## c-indium oxide, N–Ti defect pair (N_O–Ti_In), q = +1, S = 1/2, 6-fold coordinated In site with a mean O–In distance of 2.19 Å, approximate C1 symmetry
r²SCAN on HSE06 geometries results
remark: this charge is never the stable one
sum of In atomic spin populations: 0.00 electrons
sum of N atomic spin populations: 0.79 electrons
sum of O atomic spin populations: 0.24 electrons
sum of Ti atomic spin populations: -0.03 electrons